| Formula | Symmetry | System | Method | Remark | Result |
|---|---|---|---|---|---|
| tetragonal BaFe2HfO6 | #123 | - | PBEsol | - | mass per unit volume 8.303 g cm⁻³; nearest-neighbor distance averaged over all atoms 2.007 angstrom; lattice constant a 3.747 angstrom; lattice parameter c 7.455 angstrom; avg. NN distance at the Fe site (6 neighbors) 1.889 angstrom |
| orthorhombic YScAlN3 | #44 | - | LDA (VWN) | - | calculated E_g (direct) 1.000 eV |
| monoclinic In4S5Se | #5 | under uniaxial strain of -0.5% in the [100] direction | LDA | without LO-TO splitting | highest-frequency Γ mode without LO–TO splitting 338 cm-1 |
| orthorhombic Ag11CuSn4 | #25 | - | PBE | - | mean atomic volume 19.0 A^3/atom |
| tetragonal gallium phosphate (GaPO4) | #82 | - | PET-MAD-S 1.6 (machine-learned potential) | - | stiffness matrix element C44 24.23 GPa; Poisson's ratio ν_H in the Hill approximation 0.192; longitudinal wave speed c_L in a polycrystal 4.161 km/s; v_t (polycrystal) 2.570 km/s; Debye characteristic temperature from elastic data 343.6 K |
| HfVO4 | Pc | spins alternating (001) planes | r2SCAN | - | maximum spin magnetic moment on a single atom 0.713 μB |
| cubic NaGe3 | #221 | - | rSCAN | doubtful: the k-mesh, or the interpolation on it, may be too coarse | density of states within about 0.2 eV of the Fermi energy 0.371 states/eV per atom |
| TiIr2Al | P4/mmm | - | LDA | - | density of states within about 0.2 eV of the Fermi energy 0.402 states/eV per atom; average Fermi velocity 5.101 10⁵ m/s |